Computed values

At the r2SCAN meta-GGA level, S diffusion along the (10-12)[1-210] symmetric tilt grain boundary in hcp Ru (remark: this method missed its lab check) shows a ΔE_sub of S relative to the most stable S state there of 0.00 eV, an energy difference between the substitutional S–vacancy pair on Ru sites and the most stable state of S there of 0.77 eV and a ΔE_int for S (interstitial or interstitialcy, relative to the most stable S state there) of 0.63 eV. According to r2SCAN meta-GGA, diffusive transport of S in a bulk bcc Mo matrix (remark: this method missed its lab check) has a ΔE_sub of S relative to the most stable S state there of 0.00 eV and a ΔE_int for S (interstitial or interstitialcy, relative to the most stable S state there) of 2.59 eV. According to RPBE, S solute diffusion along the fcc-Rh Σ7 (321)/[-111] symmetric tilt GB (remark: the same calculation in r2SCAN missed its lab check) has a ΔE_sub of S relative to the most stable S state there of 0.00 eV, an energy difference between the substitutional S–vacancy pair on Rh sites and the most stable state of S there of 0.64 eV and a ΔE_int for S (interstitial or interstitialcy, relative to the most stable S state there) of 0.10 eV. According to RPBE, S diffusion along the coincidence interface of Cu(111) with Ta-terminated trigonal Ta2N(0001) (13:9 supercell match, relative rotation 13.9°, with the strain (-1.2% and -1.2%) applied to Ta2N) (remark: the same calculation in r2SCAN missed its lab check; an idealized interface) has a ΔE_sub of S relative to the most stable S state there of 0.03 eV and an energy difference between the substitutional S–vacancy pair on Cu sites and the most stable state of S there of 0.00 eV.